## RaSn2P2 in I41/amd
HSE06 results
calculated bandgap: 1.15 eV

## K₂PtSe₂ in Immm, No. 71
r²SCAN+rVV10 results
remark: without LO-TO splitting
highest-frequency Γ mode without LO–TO splitting: 219 cm⁻¹

## K₂Ge₃O₇ in P4₂/mnm, No. 136
HSE06 results
calculated bandgap: 4.48 eV

## Mg₄Au₃Bi in P4/mmm, No. 123
r2SCAN results
atomic volume: 19.8 A^3/atom

## ThZnC in Cmcm, No. 63
r2SCAN results
formation enthalpy: -0.31 eV atom⁻¹

## Cu₃Ga₃SiSe₈ in P4̄, No. 81
r2SCAN results
formation enthalpy: -0.56 eV atom⁻¹

## Sc₂Cd₆SnC in R3m, No. 160
PBEsol results
theoretical density: 7.35 g/cm³
DOS at the Fermi level: 0.45 per eV per atom

## SrPt₄Ge₄ in I4/m, No. 87, element: Sr
PET-MAD, harmonic, on a structure that the potential relaxed and DFT didn't results
lowest zone-center optical phonon frequency (MLIP, imaginary shown as negative): -22 cm⁻¹
highest Γ-point phonon frequency without LO-TO splitting (machine-learning potential): 243 cm⁻¹
lowest vibrational wavenumber among modes that double the unit cell (machine-learned force field, negative when imaginary): -34 cm⁻¹
wavenumber of the largest imaginary mode from a machine-learned force field (written as negative, 0 if absent): -34 cm⁻¹
highest phonon frequency from a machine-learned interatomic potential: 254 cm⁻¹

## ScRh₃H₃ in R3m, No. 160
r2SCAN results
theoretical density: 8.44 g/cm³
formation energy with respect to competing phases: 11 meV per atom
E_coh per atom: 4.39 eV atom⁻¹
DOS at the Fermi level: 0.47 per eV per atom

## VIrSi in Pnma
r2SCAN results
largest local moment: 1.80 μB
magnetisation μ0M: 0.00 T
spin polarization ratio at the Fermi energy (absolute value): 0.0 %
magnetic energy difference ΔE = E_other − EFM (lowest-energy other order): -110 meV per magnetic atom

## KNa4Cl5 in C2/m
r²SCAN+rVV10 results
atomic volume: 23.3 A^3/atom

## KCu₃Te₂ in C2/m, No. 12
HSE06 results
calculated bandgap: 1.15 eV

## BaMg₂PbSn in P4/nmm, No. 129
phonons alone in PBEsol, at 300 K results
electron mean free path λ (300 K): 14.0 nm

## K₂BaTa₂O₇ in I4/mmm, No. 139
r2SCAN results
theoretical density: 6.48 g/cm³
formation energy with respect to competing phases: -33 meV per atom
E_coh per atom: 6.29 eV atom⁻¹

## ZrRuH in P4/mmm
PBE results
magnetic moment: 0.00 μB per atom

## 3R-copper indium oxide
r2SCAN results
largest principal effective mass of holes: 11.24 m0
splitting between the top two valence bands at the VBM: 0.73 eV
minimum vertical separation between the two lowest conduction bands near the CBM: 3.65 eV
smallest separation ΔE_min to the next band for near-edge hole states: 0.31 eV